Simulation summary

CoCl3 (cobalt(III) chloride) (C2/m) was studied in rev-vdW-DF2, where its median ħω of optical transitions equals 3.130 eV.